Calculated properties

Compound & Symmetry & System & Method & Strain energy per atom [meV/atom] & Average in-plane normal stress (+ tensile, − compressive) [GPa] \\
\hline
In$_{6}$P$_{2}$As$_{3}$Sb & No. 156 & (0001) plane strained biaxially by +1% & PET-OMAD-S (machine-learned potential) & 1.157 & 0.805 \\
Ga3AlP4 & Amm2 & -1.5% biaxial strain in the (001) plane & GFN1-xTB (tight binding) & 3.387 & -1.671 \\